Simulation summary

Crystal & Case & Method & Remark & Result \\
\hline
SiCl3I* on the Si-terminated hexagonal MoSi2(10-11) surface & - & detailed balance with unit sticking on r2SCAN+rVV10//rev-vdW-DF2 & the same calculation in rev-vdW-DF2 missed its lab check on binding energies & common logarithm of the desorption rate coefficient k_des in s⁻¹ at 200 °C 11.5; common logarithm of the desorption rate coefficient k_des in s⁻¹ at 300 °C 12.3; common logarithm of the desorption rate coefficient k_des in s⁻¹ at 400 °C 12.9 \\
hydroxylated m-HfO2(-111) with terminal and bridging OH coverages of 2.3 and 2.3 nm⁻² & C atom (bonded to 2 H and 2 C; one of 2 alike) of intact adsorbed butanal, adsorbate coverage of 0.76 per nm² & r2SCAN ΔSCF on r2SCAN+rVV10 geometries & not checked against measurements; a bond of the surface opens & core-level C 1s binding-energy shift (relative to C bonded to 2 H and 2 C in gaseous butanal, 1.52 and 1.52 Å from its heavy neighbours) -1.18 eV; initial-state part of the C 1s shift (relative to C bonded to 2 H and 2 C in gaseous butanal, 1.52 and 1.52 Å from its heavy neighbours) -0.11 eV; final-state (screening) part of the C 1s shift (relative to C bonded to 2 H and 2 C in gaseous butanal, 1.52 and 1.52 Å from its heavy neighbours) -1.07 eV \\
gas-phase dissociative electron attachment e⁻ + Pd(allyl)(OH) → Pd(allyl) + OH⁻ & - & PBE0-D3(BJ)//ωB97X-D3(BJ) & not checked against measurements & minimum energy thermochemically required for the reaction at 0 K 1.72 eV \\
pristine Mo(110) & MoO2Cl2 adsorbed on a full inhibitor layer of benzaldehyde (bound by benzaldehyde → C7H5O* + ½ H2; 2.0 per nm²), less one molecule per cell,, simulation cell cross-section 1.54 nm² & transition-state theory on rev-vdW-DF2//r2SCAN+rVV10 & not checked against measurements; with estimated vibrations & Arrhenius Ea for molecular desorption at 400 °C 4.32 eV; lg(k_des/s⁻¹), molecular desorption, T = 250 °C -23.5; lg(k_des/s⁻¹), molecular desorption, T = 400 °C -14.2; lg(k_des/s⁻¹), molecular desorption, T = 550 °C -8.3 \\